Simulation summary

- ZrSnGeSiO₈ (P-1): MACE-MPA-0 (machine-learned potential) (remark: doubtful: the cell and its end members may not have kept one structure) mixing energy relative to SnGe₂SiO₈ and Zr₂SnSiO₈ in the P-1 structure 8.736 meV per atom